First-principles data

We ran HISS on a (100)-cut slab of Fe₂Pt₂Ni₅ (about 12 Å thick (on the ordered crystal's own axes), with Mn for the outermost Ni) and found that its net magnetization is 2.03 μB/atom.